DFT results

Within LDA, strontium zinc oxide (SrZnO2) (space group Pnma) (remark: doubtful: it includes the strain energy of another functional's geometry) is found to have a formation energy from the elements of -2.44 eV per atom.
Within GAM, Mg3V2O8 (space group Cmce) (-0.5% biaxial strain in the (001) plane) is found to have a strain energy per atom of 0.361 meV per atom and a direction-averaged in-plane stress σip (positive for tension) of -1.031 GPa.
CsRb3Sb2F10 (space group Amm2) was studied in PBEsol, where its volume per atom equals 19.8 Å³ per atom.
Within TASK, Hg2At3Br (space group Cm) is found to have a calculated energy gap of 2.25 eV.
Within N12, TaNb2Mo2Rh (space group I4mm) (at 8 GPa) is found to have a calculated energy gap of 0.00 eV.
Within r²SCAN, CsInTe (space group P3m1) is found to have a formation energy from the elements of -0.76 eV per atom.
Al5P3Sb2 (space group R3m) (on the lattice of Ga5P3Sb2) was studied in r²SCAN, where its mean nearest-neighbour (NN) spacing equals 2.432 Å and its avg. NN distance at the Al site (4 neighbors) equals 2.486 Å.
orthorhombic PtSi (space group Pnma) (+1.5% biaxial strain in the (100) plane) was studied in HSE06 (remark: without LO-TO splitting), where its top zone-centre optical mode equals 410 cm^-1.
In2Sc3N5 (space group C2/m) was studied in LC-ωPBE (remark: without LO-TO splitting), where its top zone-centre optical mode equals 646 cm^-1.
Within MS-PBEl, magnesium metavanadate (MgV2O6) (space group C2/m) ((001)-plane biaxial strain: -1.6%) (remark: doubtful: this method may have relaxed the cell to another structure than the given one) is found to have a calculated minimum direct band gap of 3.137 eV.
Ti2MoWGe4Si4 (space group C222) was studied in HSE06, where its calculated energy gap equals 0.00 eV.
Li2MgCdBiSb (space group Pmm2) (+1.8% shear strain between [001] and [100]) was studied in r²SCANh, where its calculated minimum direct band gap equals 1.204 eV.
Within PET-OMat-S+D3(BJ) (machine-learned potential), Ga3B2As4Sb (space group R3m) (remark: without LO-TO splitting) is found to have a top zone-centre optical mode of 625 cm^-1.
ordered K1.5Na0.5HOCl (space group Pm) was studied in HSE06 (remark: doubtful: it includes the strain energy of another functional's geometry), where its mixing energy relative to K2HOCl and Na2HOCl in the P21/m structure equals 10.63 meV per atom.
Within PBEsol, GaAl2PAs2 (space group P3m1) (at 1 GPa) (remark: without LO-TO splitting) is found to have a top zone-centre optical mode of 427 cm^-1.
the yttrium zinc germanide YZn2Ge (space group P4/mmm) ((001)-plane biaxial strain: +0.8%) was studied in HSE06, where its lowest q = 0 optical phonon frequency ν_opt (minus sign if imaginary) equals 60.83 cm^-1.
Within r²SCAN, ZrAgGa intermetallic (space group I4mm) is found to have a density of 8.212 g/cm³, a mean nearest-neighbour (NN) spacing of 2.797 Å, a lattice constant a of 3.064 Å, a lattice constant c of 11.58 Å and an avg. NN distance at the Ga site (12 neighbors) of 2.897 Å.
Sc2SeTe2 (space group R-3m) was studied in optPBE-vdW (remark: without LO-TO splitting), where its top zone-centre optical mode equals 256 cm^-1.
Hf2PtAl3 (space group Cmmm) was studied in LDA, where its volume per atom equals 16.6 Å³ per atom.
the beryllium copper phosphide BeCuP (space group F-43m) was studied in TASK, where its mh* (harmonic average over directions) equals 0.250 m0.
Within HSE06, La5YO9 (space group P31m) is found to have a lattice constant a of 6.717 Å, a lattice constant c of 6.082 Å, a density of 6.480 g/cm³ and a mean nearest-neighbour (NN) spacing of 2.367 Å.
HfZr3O8 (space group P2/m) was studied in PBEsol, where its static k value equals 34.2.
Within QSGW, the magnesium tin zinc oxide Mg2SnZnO4 (space group Pmm2) is found to have a calculated energy gap of 2.71 eV.
Within TASK, barium zirconium sulfide (BaZrS3) (space group Cmmm) (remark: doubtful) is found to have a me* of 0.35 m0.